Computed values

TASK run on an O vacancy with added H near the interface of SiO2 on the polar faces of 4H-SiC, 2.6 Å into the amorphous SiO2 from interface 1, the Si face, (0001), of 4H-SiC against SiO2 (remark: one site in one model; the passivant doesn't stay bonded at the defect; the same calculation in HSE06 missed its lab check) finished: transition level above valence band of 4H-SiC (+1/0) = 0.90 eV, transition level above valence band of 4H-SiC (0/-1) = 2.16 eV